Compound; Space group; Theory; Result
LiAg₂BiNiO₅; No. 12; r²SCAN+U; magnetic moment 0.00 μ_B/atom
Ca₂Ge; No. 62; r²SCAN+rVV10; "shear modulus G 24 GPa; modulus of elasticity 61 GPa"